Calculated properties

r²SCAN gives a Ga atom (bonded to 5 O; 4.00 Å from the defect) at interstitial H (charge +1; as a hydroxyl; nearest metals Ga at 2.4 Å, Ga at 2.4 Å, Ga at 2.8 Å, Ga at 3.0 Å and Ga at 3.1 Å) in amorphous GaZnO_x (Ga/Zn = 5/1) (remark: not checked against measurements; a learned potential made the glass; without the cell's charged background, about 0.2 eV higher per unit of positive charge; with the core hole its sign may differ) an initial-state Ga 1s binding-energy shift (relative to its element's mean in the defect-free film) of -0.08 eV and an initial-state Ga 1s binding-energy shift (relative to the same atom without the defect) of 0.13 eV. ωB97M-V/C-PCM//B3LYP-D4 gives H₃O⁺-mediated Zr–O bond hydrolysis in Zr(OH)₃–OZr(OH)₃ (ZrO₂ cluster model) in aqueous solution (hydrolytic pathway, 1 M etchant, 2 added explicit waters) (remark: this method missed its lab check; the change with temperature is unreliable; the metal has fewer neighbors than in many solids, so may react far more easily than its film; the metal may hold too few waters; ωB97M-V's barriers on metals are below measured ones; forms with a further bridge, which can be much lower, were left out) a log10 of the Eyring rate per bond in s⁻¹ (80 °C, 1 mol/L of etchant) of 3.9 and a log10 of the Eyring rate per bond in s⁻¹ (160 °C, 1 mol/L of etchant) of 5.6. ωB97M-V/SMD//B3LYP-D4 gives H₃O⁺-mediated Ga–N bond hydrolysis in Ga(OH)F(H₂O)–NHGa(OH)₂(H₂O) (GaN cluster model) in aqueous solution (hydrolytic pathway, 1 M etchant, 3 added explicit waters) (remark: this method missed its lab check; the change with temperature is unreliable; the metal has fewer neighbors than in many solids, so may react far more easily than its film; the metal may hold too few waters; ωB97M-V's barriers on metals are below measured ones; forms with a further bridge, which can be much lower, were left out) a Gibbs energy barrier at 80 °C (largest rise from the reactants or any minimum reached first) of 71.1 kJ/mol, a log10 of the Eyring rate per bond in s⁻¹ (80 °C, 1 mol/L of etchant) of 2.4, a Gibbs energy barrier at 160 °C (largest rise from the reactants or any minimum reached first) of 75.5 kJ/mol and a log10 of the Eyring rate per bond in s⁻¹ (160 °C, 1 mol/L of etchant) of 3.9. G0W0@ωB97X-D3(BJ)//ωB97X-D3(BJ) gives gaseous BFI (name: fluoroiodoboron) (remark: not checked against measurements) a binding energy of occupied level 1 (counted from the highest, with levels of like energy grouped) of 9.0 eV, a binding energy of occupied level 2 (counted from the highest, with levels of like energy grouped) of 10.6 eV, a binding energy of occupied level 3 (counted from the highest, with levels of like energy grouped) of 10.8 eV, a binding energy of occupied level 4 (counted from the highest, with levels of like energy grouped) of 10.8 eV, a binding energy of occupied level 5 (counted from the highest, with levels of like energy grouped) of 13.5 eV and a binding energy of occupied level 6 (counted from the highest, with levels of like energy grouped) of 14.3 eV.